Calculated properties

When Si at the Σ13 (510)[001] symmetric tilt grain boundary in fcc Cu (substituting for Cu, 3.07 solute atoms per nm²) is calculated with PBEsol + Landauer transport (remark: the same calculation in r2SCAN missed its lab check on pure metals' clean boundaries; may not be converged), the solute-induced increase in specific grain boundary resistance is 0.143 fΩ m², the area-specific resistance is 0.254 fΩ m², the mean electron reflection probability is 22.4 % and the Landauer conductance per unit area is 0.8797 ×10¹⁵ S/m². We ran r2SCAN+rVV10 on the reaction N-SiH(NMe2)2* + N → N-SiH(NMe2)(NMeCH2)* + NH (hydrogen abstraction by a radical; following N-H* + SiH(NMe2)3 → N-SiH(NMe2)2* + HNMe2; the grafted Si is bonded to one NH of the surface) on (0001) face of β-Si<sub>3</sub>N<sub>4</sub> bearing 6.0 NH<sub>2</sub> and 6.0 NH per 100 Å² (1.50 nm² cell) and found that its TS bond length of the new N-H bond is 1.29 Å, its saddle-point distance R(C···H) of the bond broken in the reaction is 1.39 Å and its lower bound for the imaginary frequency ν‡ at the saddle point is 1351 cm^-1. We ran r2SCAN+rVV10 on initially bare Ru(0001), after adsorbing 11.9 I per nm² (0.76 nm² cell) (remark: a rebuilt layer, which a real surface needn't reach) and found that its ⟨q<sub>Bader</sub>⟩ before modification, surface Ru sites taking up 1 added I is -0.06 e, its mean net atomic charge (Bader) after modification, surface Ru with 1 added I neighbours is 0.06 e, its d<sub>bb</sub>(Ru–Ru), mean over intact back bonds, before modification, surface Ru bonded to 1 added I is 2.655 Å and its post-modification average Ru–Ru back-bond distance (unbroken bonds) at surface Ru sites with 1 added I is 2.646 Å. We ran DD-r2SCAN on a potassium interstitial defect paired with a carbon dopant on an oxygen site (K<sub>i</sub>–C<sub>O</sub>) in alpha-quartz silicon(IV) oxide in P3<sub>2</sub>21 (net spin 2 μB at charge +1 and 1 μB at charge 0, in a metastable form at charge 0) (remark: such barriers missed their lab check, and real ones can be far lower) and found that its Marcus activation energy for electron capture by the defect in charge state +1 is 2.14 eV. When P diffusion along the coincident-site Rh(111)/SiO<sub>2</sub>(0001) heterointerface (O-terminated α-quartz SiO<sub>2</sub>) (matched at 13:4 surface cells, rotated by 13.9°, SiO2 strained by -1.5% and -1.5%) is calculated with PBEsol (remark: the same calculation in r2SCAN missed its lab check; an idealized interface; metastable, as the host can rebuild around the defect), the phosphorus interstitial or interstitialcy migration barrier in the [-101] direction is 1.83 eV and the phosphorus interstitial or interstitialcy migration barrier in the [1-21] direction is 1.83 eV. When the reaction H2 → H* + H* (dissociative adsorption) on bare RuO<sub>2</sub>(110) facet (1.18 nm² cell) is calculated with rev-vdW-DF2//r2SCAN+rVV10 (remark: not checked against measurements; its electronic state is in doubt; r2SCAN+rVV10's magnetism here may be an artefact), the ΔE<sub>ads</sub> before reaction (negative if bound) is -0.50 eV, the E<sub>rxn</sub> (product vs. separated reactants) is -0.95 eV and the reaction energy at the most stable site found, from separated reactants to product is -1.87 eV. When a magnesium dopant on a silicon site paired with a beryllium dopant on a silicon site (MgSi–BeSi) in 4H-carborundum (4H polytype, charge 0, spin 1, on the hexagonal site of Si and the hexagonal site of Si, about C1 symmetry) is calculated with r2SCAN on HSE06 geometries (remark: such values missed their lab check; may be spin-contaminated; not corrected for spin contamination), the spin-spin dipolar zero-field splitting parameter D is 1433 MHz and the absolute value of the rhombic ZFS parameter E (spin-spin part) is 269 MHz. We ran HSE06 on an adatom of Ni on free-standing monolayer GeSe (puckered) (remark: the same atoms are lower as another defect; not checked against measurements) and found that its binding energy of the free neutral atom to the sheet (positive if bound) is 2.29 eV. When random substitution of titanium by iridium in titanium disilicide (TiSi<sub>2</sub>) in Fddd (2.9 per 100 lattice sites, or 9% of the Ti sites) is calculated with PBEsol, the mass density is 4.71 g/cm^3 and the ΔV/V<sub>0</sub> vs. the defect-free crystal with equal site count (uncertainty ≥ 0.5 percentage points) is -0.7 %. When the H<sub>2</sub>O<sub>2</sub>-induced oxidation in water of the Ge–Si linkage in a Ge(SiH<sub>3</sub>)(OH)F–SiH<sub>3</sub> cluster representing SiGe (3 further explicit waters, etchant at 1 mol/L, multistep oxidation) is calculated with ωB97M-V/SMD//B3LYP-D4 (remark: this method missed its lab check), the ΔE<sub>elec</sub> of the reactant complex vs. separated reactants is -37.0 kJ mol⁻¹, the electronic energy of the first intermediate relative to the separated reactants (with the bond whole) is 10.6 kJ/mol, the ΔE<sub>el</sub>(TS2, Ge–Si cleavage + 2 H transfers) vs. separated reactants is 18.2 kJ mol⁻¹, the electronic energy of the second intermediate relative to the separated reactants (with the bond broken and nothing in its place) is -37.3 kJ/mol, the electronic energy of the third transition state relative to the separated reactants (Ge-O forms, O-O breaks and 3 H transfers) is 18.7 kJ/mol and the relative electronic energy of the product complex (separated reactants set to zero) is -494.3 kJ mol⁻¹. When an In atom (bonded to 5 O; 3.92 Å from the defect) at an O vacancy holding two H (charge 0; as two H on metals; the missing O was bonded to 3 In and 1 Zn; nearest metals In at 2.1 Å, In at 2.1 Å, Zn at 2.3 Å, In at 2.5 Å and Zn at 2.9 Å) in amorphous oxide with a metal composition of In:Ga:Zn = 3:1:1 is calculated with r2SCAN (remark: such values missed their lab check, which had only other elements; a learned potential made the glass), the ¹¹⁵In quadrupolar coupling constant C_Q is 398 MHz and the quadrupolar asymmetry is 0.66. When a sulfur dopant on an oxygen site paired with a carbon dopant on an oxygen site (SO–CO) in m-hafnium(IV) oxide (in its lowest form at each charge) is calculated with HSE06 (remark: not checked against measurements), the lowest diagonal component of the elastic dipole tensor in its principal axes, for charge state -2 and a Fermi level at the valence band edge (positive if it swells the crystal) is 5.6 eV, the intermediate principal double-force moment of the defect (elastic dipole, positive = expansive), charge -2, Fermi level at the top of the valence band is 19.2 eV and the largest principal value of the elastic dipole tensor in charge state -2 with the Fermi level at the VBM (positive for lattice expansion) is 30.3 eV. When gaseous P(iPr)3 (name: triisopropylphosphine) is calculated with ωB97M-V//ωB97X-D3(BJ), the ionisation energy (vertical) is 7.92 eV. When an H atom (of a hydroxyl; nearest O at 0.973 and 2.10 Å; its O has Ga at 1.86 Å (which has 4 O), Zn at 1.95 Å (4 O)) at interstitial H (charge +1; as a hydroxyl; nearest metals Ga at 2.4 Å, Zn at 2.6 Å, Zn at 2.9 Å, Ga at 3.2 Å and Zn at 3.2 Å) in amorphous Ga-Zn oxide (Ga:Zn = 1:1) is calculated with HSE06 on r2SCAN geometries (remark: such values missed their lab check, which had only other elements; a learned potential made the glass; includes a lasting rearrangement of the glass), the ²H NMR quadrupolar coupling parameter C_Q is 0.272 MHz and the quadrupolar asymmetry is 0.08. We ran ωB97M-V/SMD//B3LYP-D4 on the first intermediate in the aqueous cleavage of the Ge-O bond of Ge(OH)3-OGe(OH)3 (a cluster model of GeO2) by HF2⁻ (6 further explicit waters, etchant at 1 mol/L, associative path; at this point: adduct) and found that its Wiberg bond index of the Ge–O bond to the leaving group is 0.54, its IAO charge on the central Ge atom is 1.75 e, its intrinsic atomic orbital (IAO) charge of the departing oxygen is -0.94 e and its Wiberg bond index of the newly formed Ge–F bond is 0.47. When the surface reaction Ir(CH<sub>2</sub>CHCH<sub>2</sub>)<sub>3</sub>_ads → Ir(CH<sub>2</sub>CHCH<sub>2</sub>)<sub>2</sub>(CH<sub>2</sub>CCH<sub>2</sub>)_ads + H_ads on Ir(111) with 5.0 × 10¹⁴ cm⁻² of preadsorbed CH<sub>3</sub>C (1.61 nm² cell) is calculated with harmonic transition-state theory on RPBE//rev-vdW-DF2 (remark: the barrier may be too low, as DFT didn't follow the whole path; the reactant is unbound in this method, so this means little), the lg(k<sub>fwd</sub>/s⁻¹) at 200 °C is 8.4, the lg(k<sub>fwd</sub>/s⁻¹) at 300 °C is 9.3 and the lg(k<sub>fwd</sub>/s⁻¹) at 400 °C is 9.9.